DFT results

At the GGA-PBEsol level, monoclinic Pd₂TlRbCs₂S₄ in Cm ([001], [010] shear strain component = +2.25%) shows a calculated smallest direct gap of 1.256 eV. At the rVV10 level, monoclinic Ca₂O₂BrCl in C2/m shows a volume of 20.7 Å³ per atom. According to MACE-MPA-0 (machine-learned potential), ZrCoCuZn in F-43m has a lowest optical phonon at the zone centre (negative if imaginary) of 111.3 cm⁻¹. At the MACE-MPA-0 (machine-learned potential) level, tetragonal MgBaO₂ in P4/mmm shows a volume of 17.3 Å³ per atom. At the MACE-MPA-0 (machine-learned potential) level, rhombohedral ZnNaCl₃ in R-3 shows an elastic constant C44 of 8.42 GPa, a Poisson's ratio (Hill average) of 0.374, a longitudinal speed of sound in a polycrystal of 3.749 km/s, a transverse speed of sound in a polycrystal of 1.683 km/s and an elastic Debye temperature of 198.4 K. According to MACE-MPA-0 (machine-learned potential), ScInN2 in R3m has a lowest optical phonon at the zone centre (negative if imaginary) of 65.69 cm⁻¹. According to HSE, NbRh2Al in Fm-3m has a density of states within about 0.2 eV of the Fermi level of 0.981 states/eV per atom and a mean Fermi velocity of 2.495 10⁵ m/s. At the PET-OMat-S (machine-learned potential) level, orthorhombic Cu₂GeSeTe₂ in Cmc2₁ shows a lowest optical phonon at the zone centre (negative if imaginary) of 34.61 cm⁻¹, a mean lattice thermal conductivity at 300 K of 3.296 W/(m K) and a mean lattice thermal conductivity at 300 K with a single isotope of each element of 3.340 W/(m K). At the OFR2 level, trigonal Ag₂Cu₃Ni in P-3m1 (ε_[0001] = +2%, uniaxial) shows a volume of 13.2 Å³ per atom. According to r2SCAN+D3(BJ)-ATM, rhombohedral CdSiS₃ in R-3 has a mean electronic relative permittivity of 7.673 and a long-wavelength refractive index (mean over directions) of 2.770. According to PET-OMat-S (machine-learned potential), Li6AsSb in P-6m2 has a shear modulus (Hill average) of 26.20 GPa, a Young's modulus (Hill average) of 61.23 GPa, an elastic constant C11 of 76.42 GPa, an elastic constant C12 of 18.20 GPa, an elastic constant C13 of 0.51 GPa and an elastic constant C33 of 86.02 GPa. At the HSE level, tetragonal Ga₄V₂Hf in I4/mmm shows a lowest optical phonon at the zone centre (negative if imaginary) of 99.15 cm⁻¹. According to GGA-PBEsol, tetragonal IrLuSi₃ in I4mm has a formation energy of -0.76 eV per atom. According to r²SCAN, tetragonal RuFeSc₂ in P4/mmm has a net magnetic moment of 0.39 μB per atom. At the MACE-MPA-0 (machine-learned potential) level, tetragonal Ni₂AgTa in I4/mmm (remark: without LO-TO splitting) shows a highest zone-center phonon frequency of 201 cm⁻¹. According to LDA, monoclinic MgB₂Se₂S₂ in Cm has a calculated band gap of 1.47 eV.